DFT results

When O-deficient site (V_O) with 2 H added, close to the a-Al$_{2}$O$_{3}$/a-InGaZn$_{4}$O$_{7}$ interface (d$_{int}$ = 0.2 Å (in a-InGaZn$_{4}$O$_{7}$, from interface #2)) is calculated with TASK (remark: one site in one model; one charge is only metastable; includes a wider rearrangement of the stack; the same calculation in HSE06 missed its lab check), the thermodynamic transition level ε(+2/+1) relative to the valence band maximum of amorphous InGaZn$_{4}$O$_{7}$ is 3.78 eV and the thermodynamic transition level ε(+2/0) relative to the valence band maximum of amorphous InGaZn$_{4}$O$_{7}$ is 2.62 eV.
We ran HSE06 on V_ZnH_2 near the interface of amorphous HfO$_{2}$ on amorphous InGaZn$_{4}$O$_{7}$ (d$_{int}$ = 2.2 Å (in a-InGaZn$_{4}$O$_{7}$, from interface #1)) (remark: one site in one model; a metastable level; the glass itself may hold the carrier; the passivant doesn't stay bonded at the defect; the defect moves or rebonds away from this site; includes a wider rearrangement of the stack; this method missed its lab check) and found that its thermodynamic transition level ε(+3/+2) relative to the valence band maximum of amorphous InGaZn$_{4}$O$_{7}$ is 1.54 eV.